Simulation summary

Ru(0001) fully covered with fcc-site H, C atom (in a molecule with no bond to the surface; bonded to N and 2 C) of intact adsorbed aniline, adsorption density 0.99 nm⁻² / r2SCAN+rVV10 / carbon–nitrogen bond length: 1.37 Å / carbon–carbon bond length: 1.40 Å / perpendicular height above the outermost heavy atom of the adsorbate-free substrate: 3.5 Å
bare monoclinic ZrO2(-111), C atom (bonded to N and 2 C; one of 2 alike) of intact adsorbed benzotriazole, coverage 0.75 per nm² / r2SCAN+rVV10 / carbon–nitrogen bond length: 1.37 Å / smallest bonded C–C distance: 1.40 Å / d_max(C–C): 1.41 Å / perpendicular height above the outermost heavy atom of the adsorbate-free substrate: 1.8 Å
HfO2 (Pca21), C on O's site next to N on O's site, charge 0, at a 4-fold site of O, C1 symmetry / PBEsol at r2SCAN's lattice / carbon–nitrogen bond distance in the defect center: 1.442 Å
bare AlN(10-10), C atom (in C10H24N3W; bonded to N and 3 C; one of 2 alike) of reacted W(NtBu)2(NMe2)2 (split into C10H24N3W (on Al and N) and C2H6N (on Al)), coverage 0.59 per nm² / r2SCAN+rVV10 (remark: other products may be lower) / carbon–nitrogen bond length: 1.48 Å / smallest bonded C–C distance: 1.52 Å / d_max(C–C): 1.54 Å / perpendicular height above the outermost heavy atom of the adsorbate-free substrate: 3.0 Å